First-principles data

## monoclinic hafnium dioxide in P21/c, no. 14, hafnium-site tungsten, total magnetic moment 2 μB for q = -2 and 1 μB for q = -3, metastable configuration at q = -3
DD-r²SCAN results
remark: one charge is never the lowest (negative U); the same atoms are lower as another defect; the host also self-traps holes; such values missed their lab check
emission width at 0 K (hole capture at charge -3): 0.48 eV

## 4H-carborundum, gold interstitial defect, total magnetic moment 1 μB for q = 0 and 0 μB for q = -1, metastable configuration at q = 0
r2SCAN results
remark: one charge is never the lowest (negative U); such values missed their lab check
emission width at 0 K (hole capture at charge -1): 0.36 eV

## elemental silicon-I, substitutional manganese impurity, total magnetic moment 2 μB for q = +1 and 3 μB for q = 0
DD-r²SCAN results
remark: may be a broken-symmetry spin state; such values missed their lab check
emission width at 0 K (electron capture at charge +1): 0.10 eV
emission width at 0 K (hole capture at charge 0): 0.10 eV

## β-Si3N4 in P63/m, vacancy of N, on the N site with 3 Si neighbours at a mean 1.73 Å, net spin 0 μB at charge +3 and 1 μB at charge +2
DD-r²SCAN results
remark: one charge is never the lowest (negative U); such values missed their lab check
emission width at 0 K (electron capture at charge +3): 0.66 eV